{"compound": "Li2CoNiO4", "space_group": "I-4m2", "method": "r²SCAN", "remark": "doubtful: it includes the strain energy of another functional's geometry", "energy relative to the Imma (form 1) structure [meV/atom]": 107.6}